Relaxed structures from a DFT study of these cases, among others:
- a parallel bilayer of MgCl2 in AbC AbC stacking; sites lettered from the bottom, anions in capitals
- a parallel bilayer of MgCl2 in AbC BcA stacking; sites lettered from the bottom, anions in capitals
- a parallel bilayer of MgCl2 midway between AbC AbC and AbC BcA stacking; sites lettered from the bottom, anions in capitals
- a parallel bilayer of MgCl2 in AbC CaB stacking; sites lettered from the bottom, anions in capitals
- a parallel bilayer of MgCl2 sliding from AbC AbC to AbC BcA stacking; sites lettered from the bottom, anions in capitals
- a parallel bilayer of MgCl2 with its upper layer shifted 1/6 of the cell's long diagonal from AbC CaB stacking; sites lettered from the bottom, anions in capitals
- a parallel bilayer of MgCl2 with its upper layer shifted 5/12 of the cell's long diagonal from AbC CaB stacking; sites lettered from the bottom, anions in capitals
- a parallel bilayer of MgCl2 with its upper layer shifted 7/12 of the cell's long diagonal from AbC CaB stacking; sites lettered from the bottom, anions in capitals

They can include metastable forms, forms that only their symmetry keeps from distorting, and reference structures, such as a clean host or a free molecule. Many lattices were held, and may come from another functional.

A free-standing sheet (4 Cl and 2 Mg atoms), relaxed in r2SCAN+rVV10:
6
Lattice="3.1286 -1.8063 0 3.1286 1.8063 0 0 0 23" pbc="T T F"
Cl 0 0 6.926
Mg 2.086 0 8.295
Cl 4.172 0 9.664
Cl 4.172 0 13.336
Mg 0 0 14.705
Cl 2.086 0 16.074

A free-standing sheet (4 Cl and 2 Mg atoms), relaxed in r2SCAN+rVV10 with the layers' lateral shift held:
6
Lattice="3.1286 -1.8063 0 3.1286 1.8063 0 0 0 23" pbc="T T F"
Cl 0.004 0 7.035
Mg 2.087 0 8.404
Cl 4.166 0 9.773
Cl 5.22 0 13.227
Mg 1.041 0 14.596
Cl 3.125 0 15.965

A free-standing sheet (4 Cl and 2 Mg atoms), relaxed in r2SCAN+rVV10:
6
Lattice="3.1286 -1.8063 0 3.1286 1.8063 0 0 0 23" pbc="T T F"
Cl 0 0 7.201
Mg 2.086 0 8.57
Cl 4.172 0 9.938
Cl 0 0 13.062
Mg 2.086 0 14.43
Cl 4.172 0 15.799

A free-standing sheet (4 Cl and 2 Mg atoms), relaxed in r2SCAN+rVV10 with the layers' lateral shift held:
6
Lattice="3.1286 -1.8063 0 3.1286 1.8063 0 0 0 23" pbc="T T F"
Cl 6.255 0 7.175
Mg 2.085 0 8.544
Cl 4.174 0 9.913
Cl 0.519 0 13.087
Mg 2.608 0 14.456
Cl 4.695 0 15.825

A free-standing sheet (4 Cl and 2 Mg atoms), relaxed in r2SCAN+rVV10 with the layers' lateral shift held:
6
Lattice="3.1286 -1.8063 0 3.1286 1.8063 0 0 0 23" pbc="T T F"
Cl 0 0 7.155
Mg 2.085 0 8.524
Cl 4.172 0 9.892
Cl 1.042 0 13.108
Mg 3.129 0 14.476
Cl 5.215 0 15.845

A free-standing sheet (4 Cl and 2 Mg atoms), relaxed in r2SCAN+rVV10 with the layers' lateral shift held:
6
Lattice="3.1286 -1.8063 0 3.1286 1.8063 0 0 0 23" pbc="T T F"
Cl 0.001 0 7.174
Mg 2.086 0 8.543
Cl 4.17 0 9.911
Cl 1.566 0 13.089
Mg 3.65 0 14.457
Cl 5.734 0 15.826

A free-standing sheet (4 Cl and 2 Mg atoms), relaxed in r2SCAN+rVV10:
6
Lattice="3.1286 -1.8063 0 3.1286 1.8063 0 0 0 23" pbc="T T F"
Cl 0 0 7.197
Mg 2.086 0 8.566
Cl 4.172 0 9.934
Cl 2.086 0 13.066
Mg 4.172 0 14.434
Cl 0 0 15.803

A free-standing sheet (4 Cl and 2 Mg atoms), relaxed in r2SCAN+rVV10 with the layers' lateral shift held:
6
Lattice="3.1286 -1.8063 0 3.1286 1.8063 0 0 0 23" pbc="T T F"
Cl 6.254 0 7.034
Mg 2.084 0 8.403
Cl 4.176 0 9.772
Cl 3.124 0 13.228
Mg 5.216 0 14.597
Cl 1.046 0 15.966

A free-standing sheet (2 Cl and 1 Mg atoms), relaxed in r2SCAN+rVV10:
3
Lattice="3.1286 -1.8063 0 3.1286 1.8063 0 0 0 23" pbc="T T F"
Cl 0 0 10.131
Mg 2.086 0 11.5
Cl 4.172 0 12.869

A free-standing sheet (4 Cl and 2 Mg atoms), relaxed in rev-vdW-DF2:
6
Lattice="3.1462 -1.8165 0 3.1462 1.8165 0 0 0 23" pbc="T T F"
Cl 0 0 6.939
Mg 2.097 0 8.315
Cl 4.195 0 9.691
Cl 4.195 0 13.309
Mg 0 0 14.685
Cl 2.097 0 16.061

A free-standing sheet (4 Cl and 2 Mg atoms), relaxed in rev-vdW-DF2 with the layers' lateral shift held:
6
Lattice="3.1462 -1.8165 0 3.1462 1.8165 0 0 0 23" pbc="T T F"
Cl 0.004 0 7.046
Mg 2.099 0 8.422
Cl 4.189 0 9.798
Cl 5.25 0 13.202
Mg 1.047 0 14.578
Cl 3.142 0 15.954

A free-standing sheet (4 Cl and 2 Mg atoms), relaxed in rev-vdW-DF2:
6
Lattice="3.1462 -1.8165 0 3.1462 1.8165 0 0 0 23" pbc="T T F"
Cl 0 0 7.205
Mg 2.097 0 8.581
Cl 4.195 0 9.956
Cl 0 0 13.044
Mg 2.097 0 14.419
Cl 4.195 0 15.795

A free-standing sheet (4 Cl and 2 Mg atoms), relaxed in rev-vdW-DF2 with the layers' lateral shift held:
6
Lattice="3.1462 -1.8165 0 3.1462 1.8165 0 0 0 23" pbc="T T F"
Cl 6.29 0 7.176
Mg 2.097 0 8.552
Cl 4.198 0 9.927
Cl 0.521 0 13.073
Mg 2.623 0 14.448
Cl 4.721 0 15.824

A free-standing sheet (4 Cl and 2 Mg atoms), relaxed in rev-vdW-DF2 with the layers' lateral shift held:
6
Lattice="3.1462 -1.8165 0 3.1462 1.8165 0 0 0 23" pbc="T T F"
Cl -0.001 0 7.153
Mg 2.097 0 8.529
Cl 4.196 0 9.904
Cl 1.048 0 13.096
Mg 3.147 0 14.471
Cl 5.244 0 15.847

A free-standing sheet (4 Cl and 2 Mg atoms), relaxed in rev-vdW-DF2 with the layers' lateral shift held:
6
Lattice="3.1462 -1.8165 0 3.1462 1.8165 0 0 0 23" pbc="T T F"
Cl 0.001 0 7.171
Mg 2.098 0 8.547
Cl 4.193 0 9.922
Cl 1.575 0 13.078
Mg 3.67 0 14.453
Cl 5.767 0 15.829

A free-standing sheet (4 Cl and 2 Mg atoms), relaxed in rev-vdW-DF2:
6
Lattice="3.1462 -1.8165 0 3.1462 1.8165 0 0 0 23" pbc="T T F"
Cl 0 0 7.197
Mg 2.097 0 8.573
Cl 4.195 0 9.948
Cl 2.097 0 13.052
Mg 4.195 0 14.427
Cl 0 0 15.803

A free-standing sheet (4 Cl and 2 Mg atoms), relaxed in rev-vdW-DF2 with the layers' lateral shift held:
6
Lattice="3.1462 -1.8165 0 3.1462 1.8165 0 0 0 23" pbc="T T F"
Cl 6.288 0 7.045
Mg 2.096 0 8.421
Cl 4.201 0 9.796
Cl 3.14 0 13.204
Mg 5.245 0 14.579
Cl 1.053 0 15.955

A free-standing sheet (2 Cl and 1 Mg atoms), relaxed in rev-vdW-DF2:
3
Lattice="3.1462 -1.8165 0 3.1462 1.8165 0 0 0 23" pbc="T T F"
Cl 0 0 10.124
Mg 2.097 0 11.5
Cl 4.195 0 12.876

A free-standing sheet (4 Cl and 2 Mg atoms), relaxed in optB86b-vdW:
6
Lattice="3.1406 -1.8132 0 3.1406 1.8132 0 0 0 23" pbc="T T F"
Cl 0 0 6.943
Mg 2.094 0 8.322
Cl 4.188 0 9.7
Cl 4.188 0 13.3
Mg 0 0 14.678
Cl 2.094 0 16.057

A free-standing sheet (4 Cl and 2 Mg atoms), relaxed in optB86b-vdW with the layers' lateral shift held:
6
Lattice="3.1406 -1.8132 0 3.1406 1.8132 0 0 0 23" pbc="T T F"
Cl 0.005 0 7.048
Mg 2.096 0 8.426
Cl 4.181 0 9.804
Cl 5.241 0 13.196
Mg 1.045 0 14.574
Cl 3.136 0 15.952

A free-standing sheet (4 Cl and 2 Mg atoms), relaxed in optB86b-vdW:
6
Lattice="3.1406 -1.8132 0 3.1406 1.8132 0 0 0 23" pbc="T T F"
Cl 0 0 7.204
Mg 2.094 0 8.582
Cl 4.188 0 9.96
Cl 0 0 13.04
Mg 2.094 0 14.418
Cl 4.188 0 15.796

A free-standing sheet (4 Cl and 2 Mg atoms), relaxed in optB86b-vdW with the layers' lateral shift held:
6
Lattice="3.1406 -1.8132 0 3.1406 1.8132 0 0 0 23" pbc="T T F"
Cl 6.279 0 7.174
Mg 2.093 0 8.552
Cl 4.19 0 9.93
Cl 0.521 0 13.07
Mg 2.618 0 14.448
Cl 4.713 0 15.826

A free-standing sheet (4 Cl and 2 Mg atoms), relaxed in optB86b-vdW with the layers' lateral shift held:
6
Lattice="3.1406 -1.8132 0 3.1406 1.8132 0 0 0 23" pbc="T T F"
Cl -0.001 0 7.152
Mg 2.093 0 8.53
Cl 4.188 0 9.908
Cl 1.046 0 13.092
Mg 3.141 0 14.47
Cl 5.235 0 15.848

A free-standing sheet (4 Cl and 2 Mg atoms), relaxed in optB86b-vdW with the layers' lateral shift held:
6
Lattice="3.1406 -1.8132 0 3.1406 1.8132 0 0 0 23" pbc="T T F"
Cl 0.001 0 7.17
Mg 2.094 0 8.548
Cl 4.186 0 9.926
Cl 1.572 0 13.074
Mg 3.664 0 14.452
Cl 5.756 0 15.83

A free-standing sheet (4 Cl and 2 Mg atoms), relaxed in optB86b-vdW:
6
Lattice="3.1406 -1.8132 0 3.1406 1.8132 0 0 0 23" pbc="T T F"
Cl 0 0 7.195
Mg 2.094 0 8.573
Cl 4.188 0 9.95
Cl 2.094 0 13.05
Mg 4.188 0 14.427
Cl 0 0 15.805

A free-standing sheet (4 Cl and 2 Mg atoms), relaxed in optB86b-vdW with the layers' lateral shift held:
6
Lattice="3.1406 -1.8132 0 3.1406 1.8132 0 0 0 23" pbc="T T F"
Cl 6.277 0 7.046
Mg 2.092 0 8.425
Cl 4.194 0 9.803
Cl 3.134 0 13.197
Mg 5.236 0 14.575
Cl 1.051 0 15.954

A free-standing sheet (2 Cl and 1 Mg atoms), relaxed in optB86b-vdW:
3
Lattice="3.1406 -1.8132 0 3.1406 1.8132 0 0 0 23" pbc="T T F"
Cl 0 0 10.122
Mg 2.094 0 11.5
Cl 4.188 0 12.878

A free-standing sheet (4 Cl and 2 Mg atoms), relaxed in LDA:
6
Lattice="3.0835 -1.7802 0 3.0835 1.7802 0 0 0 23" pbc="T T F"
Cl 0 0 6.995
Mg 2.056 0 8.36
Cl 4.111 0 9.726
Cl 4.111 0 13.274
Mg 0 0 14.64
Cl 2.056 0 16.005

A free-standing sheet (4 Cl and 2 Mg atoms), relaxed in LDA with the layers' lateral shift held:
6
Lattice="3.0835 -1.7802 0 3.0835 1.7802 0 0 0 23" pbc="T T F"
Cl 0.003 0 7.105
Mg 2.057 0 8.47
Cl 4.107 0 9.836
Cl 5.143 0 13.164
Mg 1.027 0 14.53
Cl 3.081 0 15.895

A free-standing sheet (4 Cl and 2 Mg atoms), relaxed in LDA:
6
Lattice="3.0835 -1.7802 0 3.0835 1.7802 0 0 0 23" pbc="T T F"
Cl 0 0 7.287
Mg 2.056 0 8.652
Cl 4.111 0 10.018
Cl 0 0 12.982
Mg 2.056 0 14.348
Cl 4.111 0 15.713

A free-standing sheet (4 Cl and 2 Mg atoms), relaxed in LDA with the layers' lateral shift held:
6
Lattice="3.0835 -1.7802 0 3.0835 1.7802 0 0 0 23" pbc="T T F"
Cl 6.165 0 7.254
Mg 2.055 0 8.619
Cl 4.114 0 9.985
Cl 0.512 0 13.015
Mg 2.57 0 14.381
Cl 4.627 0 15.746

A free-standing sheet (4 Cl and 2 Mg atoms), relaxed in LDA with the layers' lateral shift held:
6
Lattice="3.0835 -1.7802 0 3.0835 1.7802 0 0 0 23" pbc="T T F"
Cl 0 0 7.229
Mg 2.055 0 8.594
Cl 4.112 0 9.959
Cl 1.027 0 13.041
Mg 3.084 0 14.406
Cl 5.14 0 15.771

A free-standing sheet (4 Cl and 2 Mg atoms), relaxed in LDA with the layers' lateral shift held:
6
Lattice="3.0835 -1.7802 0 3.0835 1.7802 0 0 0 23" pbc="T T F"
Cl 0.001 0 7.249
Mg 2.056 0 8.614
Cl 4.11 0 9.979
Cl 1.543 0 13.021
Mg 3.597 0 14.386
Cl 5.652 0 15.751

A free-standing sheet (4 Cl and 2 Mg atoms), relaxed in LDA:
6
Lattice="3.0835 -1.7802 0 3.0835 1.7802 0 0 0 23" pbc="T T F"
Cl 0 0 7.28
Mg 2.056 0 8.645
Cl 4.111 0 10.01
Cl 2.056 0 12.99
Mg 4.111 0 14.355
Cl 0 0 15.72

A free-standing sheet (4 Cl and 2 Mg atoms), relaxed in LDA with the layers' lateral shift held:
6
Lattice="3.0835 -1.7802 0 3.0835 1.7802 0 0 0 23" pbc="T T F"
Cl 6.164 0 7.105
Mg 2.055 0 8.47
Cl 4.115 0 9.835
Cl 3.08 0 13.165
Mg 5.14 0 14.53
Cl 1.03 0 15.895

A free-standing sheet (2 Cl and 1 Mg atoms), relaxed in LDA:
3
Lattice="3.0835 -1.7802 0 3.0835 1.7802 0 0 0 23" pbc="T T F"
Cl 0 0 10.135
Mg 2.056 0 11.5
Cl 4.111 0 12.865

A free-standing sheet (4 Cl and 2 Mg atoms), relaxed in r2SCAN+rVV10 with the layers' lateral shift held:
6
Lattice="3.1286 -1.8063 0 3.1286 1.8063 0 0 0 23" pbc="T T F"
Cl 3.128 1.802 7.102
Mg 2.085 -0.001 8.471
Cl 4.172 0.005 9.84
Cl 1.042 0.446 13.16
Mg 3.129 0.453 14.529
Cl 5.215 0.455 15.898
